Formula & Case & Method & Remark & Result \\
\hline
clean (110) facet of W & reaction MoOCl4 → MoOCl3* + Cl* at a full inhibitor layer of aniline (bound by aniline → C6H6N* + ½ H2; 2.7 per nm²), less one molecule per cell,, 1.48 nm² cell & rev-vdW-DF2//r2SCAN+rVV10 & not checked against measurements & reaction energy from the separated reactants to the adsorbed products -5.45 eV \\
Mo native oxide, modeled as a-MoO3 with 4.1 OH/nm² & reaction Ru(tmm)(CO)3 → Ru(tmm)(CO)2* + CO (Ru(tmm)(CO)3 = tricarbonyl(trimethylenemethane)ruthenium) at a full inhibitor layer of bis(dimethylamino)dimethylsilane (bound by SiMe2(NMe2)2 + H* → SiC4H12N* + C2H7N; 2.0 per nm²), 1.46 nm² cell & r2SCAN+rVV10 & not checked against measurements; a structure isn't fully relaxed; from a constrained structure, not a true saddle; one patch of a glass that a learned potential made & apparent barrier (transition state vs. separated reactants) 1.37 eV; activation energy from the adsorbed state 1.93 eV; shift of the transition-state energy by the inhibitor, inhibited less uninhibited surface, each at its best site 0.58 eV \\
amorphous HfO2 surface with an OH density of 6.7 nm⁻² & reaction C2H5* + H2O → C2H6O + H* at a full inhibitor layer of iodoethane (bound by EtI → C2H5* + I*; 1.7 per nm²), 1.19 nm² cell & r2SCAN+rVV10 & this method missed its lab check on layers' densities and losses; one patch of a glass that a learned potential made & activation energy from the adsorbed state 1.90 eV; apparent barrier (transition state vs. separated reactants) 1.03 eV; reaction energy from the separated reactants to the adsorbed products -0.87 eV \\
bare TiN(100) & reaction Ru(chd)(CO)3 → Ru(chd)(CO)2* + CO* (Ru(chd)(CO)3 = tricarbonyl(1,3-cyclohexadiene)ruthenium) at a full inhibitor layer of ethanol (bound by EtOH → C2H5O* + ½ H2; 6.7 per nm²), less one molecule per cell,, 1.78 nm² cell, gas at 10 Pa & transition-state theory on r2SCAN+rVV10 & not checked against measurements; an unconfirmed saddle; with estimated vibrations & Arrhenius activation energy at 250 °C, relative to the adsorbed state 1.51 eV; log10 of the prefactor of the reaction from the adsorbed state in s⁻¹ at 250 °C 11.3; log10 of the surface reaction rate constant relative to the adsorbed state, k in s⁻¹, T = 250 °C -3.2; log10 of the rate constant of the reverse reaction in s⁻¹ at 250 °C 9.6; base-10 logarithm of the per-site forward rate in s⁻¹ at 250 °C, assuming no reverse reaction -11.3 \\
clean (0001) facet of Ru & reaction [C9H15N2]* + Hf(NMe2)4 → NMe2* + [C9H15N2]Hf(NMe2)3* (Hf(NMe2)4 = tetrakis(dimethylamido)hafnium) at a full inhibitor layer of 1,3-diisopropylimidazol-2-ylidene (bound by IiPr → C9H15N2* + ½ H2; 1.9 per nm²), 1.57 nm² cell & r2SCAN+rVV10 & not checked against measurements; from a constrained structure, not a true saddle & apparent barrier (transition state vs. separated reactants) 3.38 eV; activation energy from the adsorbed state 4.15 eV \\
bare CoSi2(111), ending in a Si-Co-Si trilayer & reaction HfCl4 → HfCl3* + Cl* at a full inhibitor layer of butanethiol (bound by BuSH → C4H9S* + H*; 3.6 per nm²), 1.10 nm² cell, gas at 10 Pa & transition-state theory on optB88-vdW//r2SCAN+rVV10 & not checked against measurements; an unconfirmed saddle; the product can fall back, so it assumes a further step that takes 1 s; with estimated vibrations & lg(r_net / s⁻¹) per site, competing pathways excluded, T = 150 °C -13.4; lg(r_net / s⁻¹) per site, competing pathways excluded, T = 250 °C -13.3; lg(r_net / s⁻¹) per site, competing pathways excluded, T = 350 °C -13.3 \\
amorphous SiO2 with 4.1 OH per nm² & reaction O-H* + Ni(dmap)2 → O-Ni(dmap)* + Hdmap (Ni(dmap)2 = bis(1-dimethylamino-2-propoxo)nickel) at a full inhibitor layer of (dimethylamino)trimethylsilane (bound by SiMe3(NMe2) + H* → SiC3H9* + C2H7N; 2.8 per nm²), less one molecule per cell,, 1.45 nm² cell, gas at 10 Pa & transition-state theory on rev-vdW-DF2//r2SCAN+rVV10 & not checked against measurements; its electronic state is in doubt; no saddle was found; one patch of a glass that a learned potential made; the products lie above the transition state; the slab has a lower form; with estimated vibrations & log10 of the probability of reaction per gas-surface collision at 250 °C -5.8 \\
clean (111) facet of Cu & reaction HfCl4 → HfCl3* + Cl* at a full inhibitor layer of pinacolborane (bound by HBpin → BC6H12O2* + ½ H2; 2.7 per nm²), less one molecule per cell,, 1.48 nm² cell & optB88-vdW//r2SCAN+rVV10 & not checked against measurements; an unconfirmed saddle; the inhibitors move aside, over an unknown barrier & apparent barrier (transition state vs. separated reactants) -1.08 eV; activation energy from the adsorbed state 0.23 eV; shift of the transition-state energy by the inhibitor, inhibited less uninhibited surface, each at its best site -0.38 eV \\
m-ZrO2(-111) hydroxylated with 4.5 bridging OH nm⁻² & reaction Si(nPr)(OMe)3 → Si(nPr)(OMe)2* + OMe* (with one of the surface's OH pulled off it and onto the Si; Si(nPr)(OMe)3 = trimethoxy(propyl)silane), 1.33 nm² cell & ωB97M-V//r2SCAN+rVV10 & not checked against measurements & reaction energy from the separated reactants to the adsorbed products -1.98 eV \\
a-Si3N4 with 4.3 NH2/nm² and 4.3 NH/nm² & reaction NH2* + OctPO3H2 → C8H18O3P* + NH3 (OctPO3H2 = octylphosphonic acid), 2.33 nm² cell, gas at 10 Pa & transition-state theory on HSE06-D3(BJ)//r2SCAN+rVV10 & r2SCAN+rVV10 missed its lab check on sticking probabilities; its edge-sharing tetrahedra may be unusually reactive; one patch of a glass that a learned potential made; other bonds change too; the slab has a lower form & lg(r_net / s⁻¹) per site, competing pathways excluded, T = 150 °C 1.8; lg(r_net / s⁻¹) per site, competing pathways excluded, T = 250 °C 3.6; lg(r_net / s⁻¹) per site, competing pathways excluded, T = 350 °C 3.6; lg(r_net / s⁻¹) per site, competing pathways excluded, T = 450 °C 2.3 \\
amorphous InGaZnO4 surface with an OH density of 6.9 nm⁻² & reaction O-H* + MoOCl4 → O-MoOCl3* + HCl, 1.16 nm² cell, gas at 10 Pa & transition-state theory on HSE06-D3(BJ)//r2SCAN+rVV10 & r2SCAN+rVV10 missed its lab check on sticking probabilities; a higher saddle may lie on the way; an unconfirmed saddle; from a constrained structure, not a true saddle; one patch of a glass that a learned potential made; the slab has a lower form; with estimated vibrations & log10 of the probability of reaction per gas-surface collision at 250 °C 0.0 \\
GaN(0001) with 75% of the surface Ga atoms bearing OH and 25% bearing H2O & tricarbonyl(trimethylenemethane)ruthenium adsorbed, 1.05 nm² cell, gas at 10 Pa & transition-state theory on ωB97M-V//r2SCAN+rVV10 & not checked against measurements; the polar slab has an unscreened field; the slab has a lower form & common logarithm of the fraction of sites occupied by the intact molecule at equilibrium at 250 °C, disregarding reactions -8.8 \\